Calculated properties

HSE06 run on α-GaN, Be atom occupying a Ga lattice site next to a Be atom occupying a Ga lattice site, charge -1, spin 1/2, about Cs symmetry, nucleus: N with 1 Be at 1.83 Å and 3 Ga at 1.93 Å, 2.76 Å from the atom with the most spin finished: isotropic ¹⁴N hyperfine coupling a = 12.5 MHz, axial ¹⁴N hyperfine coupling b (A∥ = a + 2b) = 3.15 MHz, quadrupole coupling eQVzz/h of ¹⁴N = -0.69 MHz, field-gradient asymmetry η = 0.32, net spin on the atom (in its Voronoi cell) = 0.058 electrons, net s spin on the atom (in its PAW sphere) = 0.005 electrons
HSE06 run on sinoite (N2OSi2), O on the N site next to an Al atom occupying a Si lattice site, in its lowest form at each charge (remark: the supercell may bias an open shell's anisotropy; not checked against measurements) finished: transition level above the valence band top at a hydrostatic volume change of -1.5% (+1/0) = 0.064 eV, transition level above the valence band top at a hydrostatic volume change of +1.5% (+1/0) = 0.020 eV, transition level above the valence band top at -2% biaxial strain in the (001) plane (+1/0) = 0.158 eV, transition level above the valence band top at -1% strain under uniaxial stress along [100] (+1/0) = 0.056 eV, transition level above the valence band top at +1% strain under uniaxial stress along [100] (+1/0) = 0.022 eV
harmonic transition-state theory on rev-vdW-DF2 run on reaction Ru(CH2CHCHCH2)(PhEt)* → Ru(cyclo[C(CHCH3)CHCHCHCHCH])(CH2CHCHCH2)* + H* on Ru(0001) precovered with 5.0 O per nm², 1.59 nm² cell, PhEt: ethylbenzene (remark: this method missed its lab check on clean surfaces' barriers; may be too fast, as any rise to the separated fragments isn't counted) finished: log10 of the reaction probability per collision from the gas (300 °C, if the layer doesn't block it) = 0.0
DD-PBE0 on HSE06 geometries run on beta-N4Si3 (P6_3/m), Hf atom occupying a Si lattice site next to an Al atom occupying a Si lattice site, charge 0, spin 1/2, about Cs symmetry, nucleus: N with 1 Si at 1.72 Å, 1 Al at 1.86 Å and 1 Hf at 2.02 Å, with the most spin finished: isotropic ¹⁴N hyperfine coupling a = 19.5 MHz, axial ¹⁴N hyperfine coupling b (A∥ = a + 2b) = 33.5 MHz, quadrupole coupling eQVzz/h of ¹⁴N = 5.06 MHz, net spin on the atom (in its Voronoi cell) = 0.693 electrons
PBEsol ΔSCF on r²SCAN geometries run on 4H-CSi, H interstitial defect next to a Sc atom occupying a Si lattice site, 4H polytype, charge -2, on the Si site with 4 C at 1.88 to 1.89 Å, atom: C with 3 Si at 1.80 to 1.83 Å and 1 Sc at 2.13 Å, 2.1 Å from the defect (remark: such values missed their lab check) finished: core-level C 1s binding-energy shift (relative to the same site in the perfect crystal) = -1.84 eV, core-level C 1s binding-energy shift (relative to the mean over C's sites in the perfect crystal) = -1.87 eV
r²SCAN-D4/SMD//B3LYP-D4 run on aqueous-phase hydrolysis of the Si-O linkage by water in the Si(GeH3)3-OH cluster representing SiGe, 3 further explicit waters, in pure water, associative path (remark: this method missed its lab check) finished: Gibbs energy barrier at 25 °C (largest rise from the reactants or any minimum reached first) = 72.4 kJ/mol, log10 of the Eyring rate per bond in s⁻¹ (25 °C, in pure water) = 0.1
r2SCAN run on a-InGaZnO (In:Ga:Zn = 5:1:6), Zn atom (with a share of the trapped electrons; neighbours O at 1.95, 1.97 and 2.12 Å; nearest metal Zn at 2.60 Å; 1.74 Å from the defect) at an O vacancy (charge 0; the missing O was bonded to 4 Zn; nearest metals Zn at 1.5 Å, Zn at 1.6 Å, Zn at 1.7 Å, Zn at 2.9 Å and Zn at 3.2 Å) (remark: not checked against measurements; a learned potential made the glass; with the core hole its sign may differ) finished: initial-state Zn 1s binding-energy shift (relative to its element's mean in the defect-free film) = 0.54 eV, initial-state Zn 1s binding-energy shift (relative to the same atom without the defect) = 0.91 eV
r²SCAN-D4//ωB97X-D3(BJ) run on the gas-phase dissociative ionization e⁻ + Cr(C6H6)(CO)3 → Cr(C6H6)(CO)2 + CO⁺ + 2 e⁻ (remark: not checked against measurements; the double hybrid and the other functionals disagree; a ground state's spin is unsure) finished: thermochemical threshold energy at 0 K = 16.11 eV